First-principles data

NiCr2SiO6 in P-1, triclinic
functional: r2SCAN+U
average volume per atom: 9.9 A^3/atom

TlCdF3 in P3m1, trigonal
functional: hybrid DFT (HSE06)
calculated smallest direct gap: 4.55 eV

KLi3Br4 in Pmn21, orthorhombic
functional: DFT (r2SCAN)
average volume per atom: 29.4 A^3/atom

La4Ir3 in I-43d, cubic
functional: DFT-PBE
crystallographic density Dx: 10.28 g/cm3
formation energy with respect to competing phases: -5 meV/atom
E_coh: 6.24 eV atom⁻¹
DOS at the Fermi level: 0.66 per eV per atom

LaIrIn2 in Cmcm, orthorhombic
functional: DFT (r2SCAN)
total magnetic moment per atom: 0.00 μB/atom

Rb2AuAs in Cmcm
functional: DFT-PBE
average volume per atom: 34.5 A^3/atom

CeOBr2 in P63/mmc, hexagonal
functional: r2SCAN+rVV10
total magnetic moment per atom: 0.00 μB/atom

Li3BiO4 in P42/mnm, tetragonal
functional: r2SCANh
calculated smallest direct gap: 2.94 eV
calculated band gap in the presence of spin-orbit coupling: 2.70 eV
crystallographic density Dx: 6.15 g/cm3
formation energy with respect to competing phases: -38 meV/atom